{"formula": "acetylacetone (enol) adsorbed on GaN(0001), with three F for every four top Ga atoms", "case": "associative (non-dissociative) adsorption at 0.95 nm⁻²", "xc": "RPBE-D3//r²SCAN+rVV10", "remark": "not checked against measurements; the slab has an unscreened polarization field; a bond of the surface opens", "binding energy to the surface (negative if bound) [eV]": -2.35}
{"formula": "aqueous [SiO(C6H5O)(OH)2]⁻", "case": "tetrahedral, singlet, ligand bound by 1 phenolic O; ligand, in any protonation state: phenolate", "xc": "ωB97M-V/SMD//B3LYP-D4 with no outer waters", "energy of the highest occupied molecular orbital [eV]": -8.511, "energy of the lowest unoccupied molecular orbital (which may be diffuse) [eV]": 0.831, "ΔE_solv (continuum model) [kJ mol⁻¹]": -300.8, "dipole moment (origin at the center of mass) [D]": 11.02}
{"formula": "gaseous Pd(allyl)2", "case": "name: bis(allyl)palladium", "xc": "binary-encounter-Bethe (BEB) theory on G0W0 levels//ωB97X-D3(BJ)", "remark": "not checked against measurements", "peak total electron-impact ionisation cross-section [Å²]": 23.9, "electron energy E_max at peak ionization cross section [eV]": 72}
{"formula": "hexagonal lanthanum(III) oxide", "case": "Sn_La, charge 0, spin 1/2, about C3v symmetry, nucleus: La with 7 O at 2.35 to 2.71 Å, 3.63 Å from the atom with the most spin, mean of 3 alike", "xc": "PBEsol on HSE06 geometries", "remark": "this charge is never the stable one", "N↑ − N↓ in the atom's Voronoi cell [electrons]": 0.004}
{"formula": "amorphous In-Ga oxide (In:Ga = 1:2)", "case": "O atom (bonded to 2 In and 2 Ga at 1.88 to 2.36 Å), defect-free, quenched sample 6", "xc": "r²SCAN with semicore states", "remark": "such values missed their lab check; a learned potential made the glass", "NQCC C_Q for ¹⁷O [MHz]": -2.51}
{"formula": "Mo(110) with no preadsorbed species", "case": "band of the rock of CH3 bonded to C (mixed with the C-C stretch of CH3 bonded to C; wag of CH2 bonded to C and three Mo; the 3rd highest in wavenumber of 5 such; one mode per cell) at the reacting site after the step ZnEt2 → ZnEt* + Et*, A_cell = 1.1 nm²", "xc": "r²SCAN+rVV10", "remark": "such values missed their lab check in r2SCAN+rVV10; the product may have lower forms", "band position (harmonic approximation) [cm^-1]": 1046, "harmonic vibrational frequency upon H-to-D isotopic substitution [cm^-1]": 765}
{"formula": "hydroxylated α-Al2O3(0001) with 15.3 bridging OH per nm²", "case": "reaction O-H* + O-B(OH)2* → (O)2B(OH)* + H2O (condensation; following O-H* + BCl3 → O-BCl2* + HCl and then O-BCl2* + H2O → O-BCl(OH)* + HCl and then O-BCl(OH)* + H2O → O-B(OH)2* + HCl; the grafted B is bonded to one O of the surface), lateral cell size 1.37 nm²", "xc": "RPBE//r²SCAN+rVV10", "remark": "not checked against measurements", "reaction energy to the separated products [eV]": 0.60, "best-site reaction energy to the separated products [eV]": 0.62, "reaction energy to the adsorbed products, before desorption [eV]": 1.39}
{"formula": "Ga2O3 (amorphous)", "case": "O atom (bonded to 4 Ga at 1.92 to 2.07 Å), melt-quench model no. 6, without defects", "xc": "r²SCAN with semicore states", "remark": "such values missed their lab check; a learned potential made the glass", "NQCC C_Q for ¹⁷O [MHz]": 2.49}
{"formula": "gaseous Mo(NH2)3Cl2", "xc": "ωB97M-V//ωB97X-D3(BJ)", "2S + 1 of the lowest-energy spin state": 2}
{"formula": "antiferrodistortive strontium titanium oxide", "case": "Os_Ti, spin-polarized, total moment 2 μB at charge state +2 and 3 μB at charge state +1", "xc": "DD-r²SCAN", "remark": "the carrier changes its orbital on the way; depends on the cell's size; may include a distortion of the host itself; from an extrapolated curve; such barriers missed their lab check, and real ones can be far lower", "classical h⁺ capture barrier (CCD curve crossing, q_initial = +1) [eV]": 0.07}
{"formula": "interstitial F at the coincidence interface of tetragonal MoSi2(110) with TiN(001)", "case": "1.06 nm² of interface per solute atom, surface cell ratio 6:12, relative rotation 1.7°, residual TiN strain 2.7% / -3.8%", "xc": "r²SCAN", "remark": "not checked against measurements; an idealized interface, with no sites tried inside the TiN", "ΔEFS of an interstitial solute, bulk MoSi2 site to MoSi2 fracture surface (negative if bound) [eV]": -6.24}
{"formula": "amorphous In-Ga oxide (In:Ga = 3:1)", "case": "O atom (neighbours In at 2.05 Å (which has 4 O), In at 2.12 Å (6 O), In at 2.15 Å (6 O); 2.65 Å from the defect) at interstitial H (charge -1; as H on metal; nearest metals In at 2.0 Å, In at 2.1 Å, In at 2.1 Å, In at 2.4 Å and In at 4.0 Å)", "xc": "r²SCAN", "remark": "not checked against measurements; a learned potential made the glass; usually not the lowest form at this charge; without the cell's charged background, about 0.2 eV higher per unit of positive charge; with the core hole its sign may differ", "initial-state O 1s core-level shift (CLS) from the mean O binding energy in the defect-free film [eV]": 0.04, "initial-state O 1s core-level binding energy shift relative to the same atom in the defect-free structure [eV]": -0.32}
{"formula": "a 2-atom Sn cluster on β-Si3N4(10-10) with 4.5 NH2 and 4.5 NH per nm²", "case": "unreacted with the surface", "xc": "HSE06+D3(BJ)//r²SCAN+rVV10", "remark": "the same calculation in r2SCAN+rVV10 missed its lab check; may include a change of the surface itself", "energy difference between heaped or upright and flat-lying structures (former minus latter) [eV]": 0.77}
{"formula": "Zr_i in amorphous InGaZnO4", "case": "EF halfway between the valence and conduction band edges", "xc": "r²SCAN", "remark": "not checked against measurements; a learned potential made the glass; the cell was lower at charge +3, which isn't counted", "equilibrium charge state [e]": 4}
{"formula": "dried amorphous SiO2, with strained, exposed Si and 1.4 free OH per nm²", "case": "reaction O-H* + SiH3(NiPr2) → O-SiH3* + HNiPr2 (first ligand exchange), lateral cell size 1.45 nm²", "xc": "r²SCAN+rVV10", "remark": "one patch of a glass that a learned potential made", "energy of the slab's highest occupied state with respect to vacuum prior to reaction [eV]": -8.00, "lowest unoccupied eigenvalue of the slab prior to the step (E_vac = 0) [eV]": -2.22, "outward dipole change Δμ per cell (TS − initial surface) [e Å]": 0.32}
{"formula": "bixbyite In2O3", "sg": "Ia-3", "case": "Se on O's site, charge +4, Se relaxed off the site, like an interstitial beside a vacancy, no free-carrier scattering, 1e20 defects/cm³", "xc": "HSE06 (partly with r²SCAN force constants) + T-matrix and Boltzmann transport", "remark": "the same calculation in r2SCAN missed its lab check on dopants that give free carriers", "average inverse relaxation time for phonon-defect scattering at 0.5 THz (mass term only) [ns⁻¹]": 0.0044, "average inverse relaxation time for phonon-defect scattering at 1 THz (mass term only) [ns⁻¹]": 0.072, "average inverse relaxation time for phonon-defect scattering at 1.5 THz (mass term only) [ns⁻¹]": 0.39, "average inverse relaxation time for phonon-defect scattering at 2 THz (mass term only) [ns⁻¹]": 1.4, "average inverse relaxation time for phonon-defect scattering at 3 THz (mass term only) [ns⁻¹]": 6.1, "average inverse relaxation time for phonon-defect scattering at 4 THz (mass term only) [ns⁻¹]": 9.4}